## P3S4Y8 (C2/m, No. 12), neutral Y vacancy (next to 2 P and 3 S), cell size N_atoms = 30
LAK results
density of states within about 0.4 eV of the Fermi level: 0.329 states/eV per atom

## tetragonal double perovskite strontium zinc tungstate(1 0 0) surface, d_slab = 8.3 Å
PBEsol results
ionization potential: 5.54 eV

## Y3Pd3Si2Ge (P-62m)
MS-B86bl results
density of states within about 0.4 eV of the Fermi level: 0.496 states/eV per atom

## Ti4Nb4Rh (I4/mmm)
r2SCAN+D3(BJ) results
density of states within about 0.2 eV of the Fermi level: 1.390 states/eV per atom

## indium(I) selenide, (001) surface slab, about 9 Å thick, with silver in place of the outermost indium
PBEsol results
mean distance to the nearest neighbour: 2.566 Å
height between the outermost atoms: 6.079 Å
distance from a replaced site to the nearest atom of the rest of the film: 2.435 Å

## BeCs2O2 (C2/m, No. 12), neutral H interstitial, 30-site supercell, all Δμ = 0 relative to the elemental phases
r2SCAN results
formation energy: 1.53 eV

## hexagonal GaO3Y (P63cm, No. 185), Te at the Ga position, sublattice concentration 1/6
PBEsol results
remark: doubtful
net spin moment of the cell: 0.200 μB
largest spin moment on one atom: 0.041 μB

## AgAuLa4Ni8Sb6 (I-42m, No. 121)
PBEsol results
formation energy: -0.67 eV/atom